* tetragonal ordered Ta0.5Nb0.5Ag (P4/mmm): PBE mean Fermi velocity 4.729 10⁵ m/s
* beta-HNi: SevenNet-0 (machine-learned potential) formation energy -0.1 eV per atom; vs observed: formation enthalpy -4.4 kJ/mol, or -0.0228 eV/atom